Simulation summary

At the r²SCAN+rVV10//rev-vdW-DF2 level, the reaction N2H4* → 2 NH2* on Mo(110) precovered with 10.7 O per nm² (1.12 nm² cell) (remark: not checked against measurements; the layer has a lower arrangement that the search missed) shows a reaction energy (each species adsorbed separately) of -2.50 eV. According to rev-vdW-DF2, the reaction Ru(cymene)* + O* → Ru(cyclo[C(C(CH3)2)CHCHC(CH3)CHCH])* + OH* on Ru(0001) (cymene: p-cymene) (remark: this method puts whole depositions too far uphill) has a reaction energy (each species adsorbed separately) of 0.26 eV.